First-principles data

| crystal | symmetry | system | theory | remark | result |
|---|---|---|---|---|---|
| trigonal IrCoCu2Al6 | P3m1 | neutral Co vacancy defect, supercell size: 40 atoms | HSE12 | - | density of states within about 0.4 eV of the Fermi level 0.188 states/eV per atom |
| rhombohedral Ta2PdC | R-3m | - | PBEsol | - | density of states within about 0.4 eV of the Fermi level 0.545 states/eV per atom |
| orthorhombic Ba2Pt5Ga4 | Fmmm | Si dopant on a Ga site, 1 out of 12 | r2SCAN | - | substitution energy -0.01 eV |
| tetragonal CaGa4 | I4/mmm | (100) slab, t_film = 6.5 Å | BEEF-vdW | doubtful: it includes the strain energy of another functional's geometry | surface energy 0.57 J/m2 |
| LiCoSO4F | P-1 | neutral H interstitial, 32-atom cell, from the pure elements | r2SCAN | - | formation energy 1.35 eV |
| orthorhombic CsCdZn3As3 | Pmm2 | neutral As vacancy defect (next to 2 Cd and 6 Zn), supercell size: 32 atoms | r2SCAN | - | calculated gap between filled and empty levels 0.000 eV |
| Sb3Te2S | P-3m1 | neutral Sb vacancy (site 2 of 3), 48-atom cell, from the pure elements | HSE06+D3(BJ) | doubtful: it includes the strain energy of another functional's geometry | formation energy 1.94 eV |
| rhombohedral CoOsF6 | R-3 | (11-20) slab, t_film = 5.2 Å | r2SCAN | - | magnetic moment 0.88 μB/atom |